r2SCAN on HSE06 geometries predicts that the O_As-Be_Ga associate in AsGa (charge -1, spin 1/2, about Cs symmetry, nucleus: As with 4 Ga at 2.44 to 2.46 Å, 2.46 Å from the atom with the most spin, mean of 2 alike) (remark: this charge is never the stable one) has an eQV_zz/h at the ⁷⁵As nucleus of 21.4 MHz and a ∫(ρ↑ − ρ↓) dV over the atom's Voronoi cell of 0.050 electrons.